First-principles data

At the r²SCAN-L level, CdAl₂Te₂Se₂ (C2, no. 5) shows an electron effective mass of 0.22 m_e.